With GGA-PBEsol, we obtain for the monoclinic TiWO$_{3}$(100) surface (space group #12) (20.8-Å-thick slab) a density of states within about 0.2 eV of the Fermi energy of 0.461 states/eV per atom. With GGA-PBEsol, we obtain for the orthorhombic InAl$_{2}$N$_{3}$(010) surface (space group #44) (14.6-Å-thick slab) a valence band maximum below the vacuum level of 5.79 eV. Calculations on the tetragonal BaZn$_{2}$Si$_{2}$(100) surface (space group #139) (6.7-Å-thick slab) with GGA-PBEsol yield a surface energy of 0.94 J/m^2. Calculations on Cd3S2Se (space group Fdd2) with HSE06 hybrid DFT yield a theoretical bandgap of 1.85 eV. With r2SCAN meta-GGA, we obtain for the tetragonal MoRh$_{2}$Zn(110) surface (space group #123) (3.9-Å-thick slab) a density of states within about 0.2 eV of the Fermi energy of 1.153 states/eV per atom. Calculations on Se-site S (site 2 of 3) in monoclinic Y$_{6}$BiSe$_{5}$ (space group #12) (substituted fraction x = 1/15) with GGA-PBEsol yield a density of states within about 0.4 eV of the Fermi energy of 0.462 states/eV per atom. Calculations on the hexagonal TiCoGe(10-10) surface (space group #186) (13.7-Å-thick slab) with r2SCAN meta-GGA yield a density of states within about 0.2 eV of the Fermi energy of 0.912 states/eV per atom. With r2SCAN meta-GGA, we obtain for C-site O (next to 6 V) in trigonal VTaCSi (space group #164) (substituted fraction x = 1/8) a cell length a of 3.102 Å, a c of 12.02 Å, an avg. dopant–NN distance (6 neighbors) of 2.123 Å and a volumetric strain based on volume per atom of 0.310 %. With r²SCAN+SOC, we obtain for Ge-site In (site 1 of 3) in hexagonal Pt$_{2}$Ni$_{12}$Ge$_{7}$ (space group #174) (substituted fraction x = 1/14) a density of states within about 0.4 eV of the Fermi energy of 0.490 states/eV per atom. Calculations on a neutral vacancy on the N sublattice in tetragonal ScZr$_{2}$InN (space group #123) (supercell size: 30 atoms, reference: pure elements) with MACE-MPA-0 (machine-learned potential) yield an E$_{f}$ of 4.44 eV. With GGA-PBEsol, we obtain for Fe-site W in tetragonal FePt$_{3}$ (space group #123) (substituted fraction x = 1/8) a density of states within about 0.4 eV of the Fermi energy of 0.927 states/eV per atom, a spin polarisation in the vicinity of the Fermi level of -5.41 %, a net spin magnetic moment per cell of 4.764 Bohr magnetons and a largest atomic spin magnetic moment of 3.325 Bohr magnetons. With r²SCAN+D3(BJ)-ATM, we obtain for rhombohedral Y$_{8}$SiSe$_{3}$S$_{4}$ (space group #166) a density of states within about 0.4 eV of the Fermi energy of 0.354 states/eV per atom. Calculations on the tetragonal Cd$_{5}$OS$_{4}$(100) surface (space group #119) (4.1-Å-thick slab) with r²SCAN+D3(BJ) (remark: doubtful: the cells may differ in a second way, such as a distortion that only some of them made, so their differences needn't come from the stated change) yield a theoretical bandgap of 1.86 eV. With GGA-PBEsol, we obtain for the monoclinic Ta$_{2}$Se$_{3}$(010) surface (space group #11) (8.4-Å-thick slab) a theoretical bandgap of 0.00 eV. Calculations on the (010) surface of BeHgS2 (space group Pmn21) (7.6 Å film) with HISS yield a theoretical bandgap of 2.75 eV. Calculations on a neutral Ga vacancy in SrPt3Ga2 (space group P6/mmm) (36-atom cell, from the pure elements) with HSE06 hybrid DFT (remark: doubtful: it includes the strain energy of another functional's geometry) yield an E$_{f}$ of 2.26 eV.